First-principles data

We ran HSE06 on a Be interstitial paired with a substitutional Sc impurity at the Ga site (Be(i)–Sc(Ga)) in wurtzite gallium mononitride (lowest-energy structure taken separately for each charge) (remark: not checked against measurements) and found that its ΔE_form at ε_vol = -1.5% (hydrostatic), q = +2, E_F at VBM is 228 meV, its ΔE_form at ε_vol = +1.5% (hydrostatic), q = +2, E_F at VBM is -222 meV, its formation energy at -2% (001) biaxial strain relative to the unstrained crystal, charge state +2, Fermi level at the valence band maximum is 553 meV, its formation energy at +2% (001) biaxial strain relative to the unstrained crystal, charge state +2, Fermi level at the valence band maximum is -274 meV, its formation enthalpy change of the defect in charge state +2 with uniaxial loading along [100] to -1% strain, preferred orientation, Fermi energy at the valence-band edge is 147 meV and its formation enthalpy change of the defect in charge state +2 with uniaxial loading along [100] to +1% strain, preferred orientation, Fermi energy at the valence-band edge is -31 meV. We ran HSE06 on a F interstitial paired with substitutional Sb (F(i)–Sb(Ge)) in diamond-cubic germanium (lowest-energy structure taken separately for each charge) and found that its formation energy change ΔE_form of the defect in charge state 0 for a -1.5% hydrostatic change in cell volume is 115 meV, its formation energy change ΔE_form of the defect in charge state 0 for a +1.5% hydrostatic change in cell volume is -109 meV, its formation energy shift for q = 0 under -2% in-plane biaxial strain on (001), energetically preferred orientation is 202 meV, its formation energy shift for q = 0 under +2% in-plane biaxial strain on (001), energetically preferred orientation is -187 meV, its E_form(ε = -1%) − E_form(ε = 0), uniaxial σ ∥ [110], q = 0, lowest-energy orientation is 47 meV and its E_form(ε = +1%) − E_form(ε = 0), uniaxial σ ∥ [110], q = 0, lowest-energy orientation is -48 meV. When B on C's site next to S on C's site in C (Fd-3m) (in its lowest form at each charge) is calculated with HSE06, the ΔE_form at ε_vol = -1.5% (hydrostatic), q = +1, E_F at VBM is 388 meV, the ΔE_form at ε_vol = +1.5% (hydrostatic), q = +1, E_F at VBM is -379 meV, the change in defect formation energy at -2% biaxial strain in the (001) plane, most favorable orientation, charge state +1, Fermi level at the VBM is 1060 meV, the change in defect formation energy at +2% biaxial strain in the (001) plane, most favorable orientation, charge state +1, Fermi level at the VBM is -631 meV, the formation enthalpy change of the defect in charge state +1 with uniaxial loading along [110] to -1% strain, preferred orientation, Fermi energy at the valence-band edge is 271 meV and the formation enthalpy change of the defect in charge state +1 with uniaxial loading along [110] to +1% strain, preferred orientation, Fermi energy at the valence-band edge is -164 meV. We ran HSE06 on a Cu interstitial paired with a substitutional Zr impurity at the Hf site (Cu(i)–Zr(Hf)) in monoclinic hafnium(IV) oxide (P2_1/c) (lowest-energy structure taken separately for each charge) (remark: the supercell may bias an open shell's anisotropy; not checked against measurements) and found that its ΔE_form at ε_vol = -1.5% (hydrostatic), q = +2, E_F at VBM is 132 meV, its ΔE_form at ε_vol = +1.5% (hydrostatic), q = +2, E_F at VBM is -158 meV, its formation energy at -2% (001) biaxial strain relative to the unstrained crystal, charge state +2, Fermi level at the valence band maximum is 201 meV, its formation energy at +2% (001) biaxial strain relative to the unstrained crystal, charge state +2, Fermi level at the valence band maximum is -262 meV, its formation energy relative to the unstrained crystal at -1% strain under [100] uniaxial stress, charge +2, Fermi energy at the valence band edge is 31 meV and its formation energy relative to the unstrained crystal at +1% strain under [100] uniaxial stress, charge +2, Fermi energy at the valence band edge is -37 meV.